With DD-PBE0 on HSE06 geometries, we obtain for Sn on Si's site in beta-Si3N4 (space group P63/m) (charge -1, spin 1/2, about Cs symmetry, nucleus: N with 2 Si at 1.67 to 1.69 Å and 1 Sn at 2.05 Å, 2.05 Å from the atom with the most spin, mean of 2 alike) (remark: this charge is never the stable one) an isotropic hyperfine parameter A_iso of ¹⁴N of 50.1 MHz, a ¹⁴N anisotropic hyperfine constant b (A∥ = a + 2b) of 5.72 MHz, a quadrupolar coupling constant C_Q for nitrogen-14 of -1.90 MHz and an integrated spin magnetization in the atom's Voronoi volume of 0.124 electrons.